Computed values

Compound	Space group	Case	measured	Functional	Remark	Result
In5GaAs4N2	P1	-	-	MACE-MPA-0 (machine-learned potential)	-	volume 23.1 A^3/atom
Ga2SeS	P3m1	-	-	RPBE+D3	-	calculated Eg 1.25 eV
zinc blende GaAs	F-43m	(110) face, 8.1-Å-thick slab	surface energy = 0.86 J/m² (zinc-blende, (110) face)	r2SCAN+D3(BJ)+SOC	doubtful: it includes the strain energy of another functional's geometry	specific surface energy 0.84 J/m^2
monoclinic NiMgO2	C2/m	-	-	vdW-DF2	-	highest spin moment of any atom 1.607 Bohr magnetons
NiAs-type ScTe	P63/mmc	under +1% of biaxial strain in the (0001) plane	unstrained ScTe (NiAs type, P63/mmc): a = 4.12, c = 6.748 Å (298 K)	DFT (PBEsol)	-	a 4.083 Å; cell parameter along the c axis 6.864 Å
tetragonal Al2AgCo	P4/mmm	Pb substitutional on Al, site fraction 1/16	-	PET-OMat-S (machine-learned potential)	-	energy of substitution 2.43 eV
Mo3Al	Immm	-	-	PW91	-	volume 15.6 A^3/atom
monoclinic Ba4I5Cl3	Pm	-	-	DFT (PBE)	doubtful: it includes the strain energy of another functional's geometry	energy relative to the composition-weighted average of BaCl2 and BaI2 in their Pnma forms 1.152 meV per atom
rhombohedral BiNaS2	R-3m	(11-20) face, 16.1-Å-thick slab	-	revPBE+D3(BJ)	-	valence band maximum below the vacuum level 4.69 eV
NbWS2Te2	P3m1	-	-	PBE+D3(BJ)	doubtful: the average over energy may be far from the value at the Fermi level itself, and can even change the other way	electronic DOS in a window of about ±0.4 eV centered on the Fermi energy 0.463 states/eV per atom
tetragonal HfO2	P42/nmc	(100) face, 10.8-Å-thick slab	-	r2SCAN meta-GGA	-	valence band maximum below the vacuum level 6.05 eV
monoclinic PtSnS4	C2/m	-	-	PBE0@PBE	-	calculated Eg 1.99 eV